formula, symmetry, functional, calculated band gap [eV]
MgGaN, P4/nmm, HSE06 hybrid DFT, 0.00
Ag2MgPdF6, C2/m, HSE06 hybrid DFT, 3.21